Calculated properties

Within HSE06, a sheet of WMoS4 is found to have a theoretical minimum vertical band gap of 2.372 eV.
Within PET-OMat-S (machine-learned potential), Pt₂Ge in P6₃/mmc (1.5 GPa) is found to have a volume of 16 Å^3/atom.